compound  space group  method  result
orthorhombic CoTe2  -  r²SCAN+rVV10  net magnetization 0.33 μ_B/atom
hexagonal intermetallic Y3Sc2Sn3  P63/mcm  r2SCAN  mass density 5.63 g/cm3; energy above the convex hull of competing phases -9 meV/atom; crystal binding energy relative to isolated atoms 4.61 eV atom⁻¹; Fermi-level density of states 0.50 per eV per atom